compound  system  theory  remark  result
dissociation of adsorbed CH3NH2 into adsorbed CH2NH2 and H on Mo(111)  -  optB88-vdW//rev-vdW-DF2  not checked against measurements  reaction energy (each species adsorbed separately) -0.24 eV
reaction iPr-amd* → CH3CH(CH2)NC(CH3)NCH(CH3)CH3* + H* on Co(0001)  iPr-amd: N,N'-diisopropylacetamidinate  optB88-vdW//rev-vdW-DF2  not checked against measurements  reaction energy (each species adsorbed separately) 0.01 eV
decomposition of surface-bound H2O to surface-bound OH and H on Ru(0001) with 7.9 coadsorbed O atoms per nm²  in-plane cell area 1.02 nm²  r2SCAN+rVV10//rev-vdW-DF2  not checked against measurements  reaction energy (each species adsorbed separately) 0.50 eV
the reaction H2O* + Cl* → HCl* + OH* on Rh(111) precovered with 6.0 Cl per nm²  1.01 nm² cell  RPBE//rev-vdW-DF2  not checked against measurements  reaction energy (each species adsorbed separately) 1.26 eV
Si(111) with one H bonded to every outermost Si atom  etch step (*Si)SiH2F → *SiH + SiHF(g) (SiHF leaving), surface area of 1.15 nm² per cell  rev-vdW-DF2//r2SCAN+rVV10  r2SCAN+rVV10 missed its lab check on desorption  reaction energy (to the separated products) 2.25 eV
the reaction Al(N(CH3)2)* → Al* + N(CH3)2* on Al-terminated Al3Ta(110)  -  optB88-vdW//rev-vdW-DF2  this method puts whole depositions too far uphill  reaction energy (each species adsorbed separately) -0.36 eV
amorphous SiO2 with 4.1 OH/nm²  reaction O-[C3H9Si]* + Ru(EtCp)2 → O-Ru(EtCp)* + [C3H9Si]EtCp (Ru(EtCp)2 = bis(ethylcyclopentadienyl)ruthenium) at a full inhibitor layer of (dimethylamino)trimethylsilane (bound by SiMe3(NMe2) + H* → SiC3H9* + C2H7N; 2.8 per nm²), less one molecule per cell,, A = 1.45 nm² per cell  ωB97M-V//r2SCAN+rVV10  not checked against measurements; one patch of a glass that a learned potential made; the separated products may be too high; the slab has a lower form  reaction energy (from the separated reactants to the separated products) 3.79 eV
reaction Ir(hfac)* + O* → Ir(CF3C(O)CC(CF3)O)* + OH* on Ir(111)  hfac: hexafluoroacetylacetonate  r2SCAN+rVV10//rev-vdW-DF2  this method puts whole depositions too far uphill  reaction energy (each species adsorbed separately) -0.09 eV
the reaction N2H4* + O* → NH2NH* + OH* on W(110)  -  r2SCAN+rVV10//rev-vdW-DF2  not checked against measurements  reaction energy (each species adsorbed separately) -0.08 eV
MoOI4* → MoI4* + O* on the Si-terminated (10-11) surface of hexagonal MoSi2  -  r2SCAN+rVV10//rev-vdW-DF2  this method puts whole depositions too far uphill; the surface itself rearranges  reaction energy (each species adsorbed separately) -0.81 eV
reaction Co(acac)* + H* → Co* + Hacac* on Si-terminated CoSi2(111)  Hacac: acetylacetone (enol), acac: acetylacetonate  rev-vdW-DF2  this method puts whole depositions too far uphill  reaction energy (each species adsorbed separately) 0.39 eV
C2H5(a) → CH3CH(a) + H(a) on the Si-terminated (111) face of TiSi2, Strukturbericht C54  -  r2SCAN+rVV10//rev-vdW-DF2  not checked against measurements  reaction energy (each species adsorbed separately) 0.42 eV
amorphous Al2O3 with 7.2 OH/nm²  reaction O-H* + MoO2Cl2 → O-MoO2Cl* + HCl at a full inhibitor layer of hexanethiol (bound by HexSH + OH* → C6H13S* + H2O; 4.5 per nm²), less one molecule per cell,, A = 1.11 nm² per cell  HSE06-D3(BJ)//r2SCAN+rVV10  not checked against measurements; one patch of a glass that a learned potential made; the separated products may be too high; the slab has a lower form  reaction energy (from the separated reactants to the separated products) 0.18 eV
Cu(111) (clean surface)  reaction Hf(MeCp)2Me(OMe) → Hf(MeCp)2(OMe)* + Me* (Hf(MeCp)2Me(OMe) = methoxo(methyl)bis(methylcyclopentadienyl)hafnium) at a full inhibitor layer of acetic acid (bound by AcOH → C2H3O2* + ½ H2; 6.7 per nm²), less one molecule per cell,, A = 1.48 nm² per cell  rev-vdW-DF2//r2SCAN+rVV10  not checked against measurements; a product has no bond to the surface, and might desorb; the inhibitors move aside, over an unknown barrier  reaction energy (from the separated reactants to the adsorbed products) 0.67 eV
amorphous HfO2 with 6.7 OH/nm²  reaction O-H* + Hf(OtBu)4 → O-Hf(OtBu)3* + tBuOH (Hf(OtBu)4 = tetrakis(tert-butoxo)hafnium) at a full inhibitor layer of aniline (bound by aniline + OH* → C6H6N* + H2O; 4.2 per nm²), A = 1.19 nm² per cell  optB88-vdW//r2SCAN+rVV10  not checked against measurements; a surface atom is drawn up, over an unknown barrier; one patch of a glass that a learned potential made; the separated products may be too high  reaction energy (from the separated reactants to the separated products) 0.51 eV
SiH3SiH2SiH2* → SiH2SiH2* + SiH3* on Si-terminated Mo5Si3(110)  -  optB88-vdW//rev-vdW-DF2  not checked against measurements; a bond is so stretched that an adsorbate may be little more than its pieces  reaction energy (each species adsorbed separately) -1.20 eV
SiCl2CH3* ⟶ SiClCH3* + Cl* at the Si-terminated (011) facet of IrSi (lattice constants b < a < c)  -  optB88-vdW//rev-vdW-DF2  not checked against measurements  reaction energy (each species adsorbed separately) -0.55 eV
dissociation of AlH(N(CH3)2)* into Al(N(CH3)2)* and H* on Al/Ni-terminated NiAl(110)  -  RPBE//rev-vdW-DF2  this method puts whole depositions too far uphill  reaction energy (each species adsorbed separately) -0.27 eV
SiCl3F(a) → SiCl3(a) + F(a) on NiSi(111)-Ni/Si  -  optB88-vdW//rev-vdW-DF2  not checked against measurements  reaction energy (each species adsorbed separately) -1.27 eV